{"compound": "Hf2Rh", "space_group": "I4/mcm", "method": "r²SCAN", "volume [Å³/atom]": 19.3}
{"compound": "MgPb2S2Se", "space_group": "Imm2", "method": "MACE-MPA-0 (machine-learned potential)", "volume [Å³/atom]": 25.2}
{"compound": "TlGaS2", "system": "nanosheet", "method": "PBEsol", "remark": "doubtful", "electron affinity [eV]": 4.41}
{"compound": "wurtzite MnO", "system": "spins alternating (0001) planes", "method": "PBEsol", "remark": "doubtful", "density of states within about 0.4 eV of the Fermi level [states/eV per atom]": 0.086}
{"compound": "Ti2GaAl", "space_group": "Cmmm", "system": "+0.75% uniaxial strain along [010]", "method": "PBE", "volume [Å³/atom]": 16.1}
{"compound": "NiTi2", "space_group": "Fm-3m", "method": "r²SCAN", "formation energy [eV/atom]": 0.07, "observed": "NiTi2 (Fd-3m): formation enthalpy -20 kcal/mol (298 K)"}
{"compound": "AlB3As4", "space_group": "Imm2", "method": "PBE+D3(BJ)", "formation energy [eV/atom]": 0.56}
{"compound": "MnCoPd", "space_group": "I4mm", "method": "PET-OMat-S (machine-learned potential)", "bulk modulus [GPa]": 143}
{"compound": "CoNi2B3", "space_group": "Amm2", "system": "+3% biaxial strain in the (001) plane", "method": "PBE", "longest distance from Co to its first shell of neighbours [Å]": 2.222, "strain normal to the (001) plane [%]": -2.116}
{"compound": "Lu2Fe21B6", "space_group": "Fm-3m", "method": "PBE", "formation energy [eV/atom]": -0.20}
{"compound": "BaSr2Cl6", "space_group": "P-6", "system": "-4.5% biaxial strain in the (0001) plane", "method": "HSE06@PBE", "computed smallest direct gap [eV]": 6.282}
{"compound": "VSnSe4", "space_group": "P-3m1", "system": "on the lattice of VSnS4", "method": "LDA", "net magnetic moment [μB/atom]": 0.09}
{"compound": "LaAlO3", "space_group": "R3m", "method": "PBEsol", "formation energy [eV/atom]": -3.11, "observed": "LaAlO3 (R-3c): formation enthalpy -3.7185 eV/atom (298 K)"}
{"compound": "TiV3O8", "space_group": "Cm", "system": "-3.6% biaxial strain in the (001) plane", "method": "PBEsol", "net magnetic moment [μB/atom]": 0.25}
{"compound": "SnBiSbS4", "system": "nanosheet", "method": "revPBE", "remark": "doubtful", "electron affinity [eV]": 5.06}
{"compound": "YGaAl2N4", "space_group": "C2/m", "system": "+1% uniaxial strain along [100], other dimensions held", "method": "PBEsol", "hole mass (harmonic mean over directions) [m_e]": 0.454, "energy relative to the unstrained cell [meV/atom]": 1.367, "uniaxial stress, positive in tension [GPa]": 4.494}